First-principles data

low-density a-InGaZnO4 model with ρ = 5.24 g·cm⁻³, O atom (bonded to 2 In and 2 Zn at 1.98 to 2.36 Å), defect-free, quenched sample 3 / r2SCAN (remark: such values missed their lab check; a learned potential made the glass; the sign means little, as η is near 1) / ¹⁷O quadrupolar coupling constant C_Q 2.41 MHz / electric field gradient asymmetry parameter 0.95